With HSE06, we obtain for CuHg$_{2}$InSe$_{4}$ (#8) a computed band gap of 0.2 eV.

With HSE06, we obtain for Ba$_{3}$SnMo$_{4}$O$_{16}$ (#5) a computed band gap of 4.1 eV.

Calculations on hafnium molybdate (#21) with HSE06 yield a computed band gap of 1.4 eV.

With HSE06, we obtain for SiO2 (I-42d) a computed band gap of 7.9 eV. When SiO2 (phase not stated) is measured, the band gap is 9.0 eV (300 K).

Calculations on Cu$_{5}$In$_{2}$Al$_{3}$O$_{10}$ (#12) with HSE06 yield a computed band gap of 2.7 eV.

With PBEsol, we obtain for LaErPt4 (F-43m) (remark: 4f levels left out) a computed band gap of 0.0 eV.

With HSE06, we obtain for BST50 (#160) a computed band gap of 3.7 eV. Experimentally, Ba0.5Sr0.5TiO3 (alloy, Pm-3m) has an optical gap of 3.2 eV (film, spin-coated at 8000 rpm on Si(100), annealed 850 C, reflectance Tauc plot).

With DD-RSH-CAM with spin-orbit coupling, we obtain for ordered ZnTe$_{0.8}$Se$_{0.2}$ (#156) a computed band gap of 1.6 eV.

Calculations on Ag4V2O7 (C2/c) with r2SCAN yield a computed band gap of 1.6 eV.

Calculations on Co$_{2}$ZnSb (#164) with r2SCAN yield a computed band gap of 0.0 eV.

With HSE06, we obtain for Ba$_{2}$Bi$_{2}$O$_{5}$ (#14) a computed band gap of 3.1 eV.

Calculations on Li$_{4}$Be$_{3}$V$_{3}$O$_{12}$Cl (#218) with r2SCANh yield a computed band gap of 5.1 eV.